## fluorinated hexagonal La2O3(0001), with 15.0 F per nm², surface F atom (bonded to 3 La; 0.2 Å below the surface's top heavy atom; one of 10 alike)
r2SCAN+rVV10 results
remark: one of several forms of this termination; the surface is metastable, as it has a lower form
minimum F–La bond length: 2.35 Å
longest F-La bond distance: 2.99 Å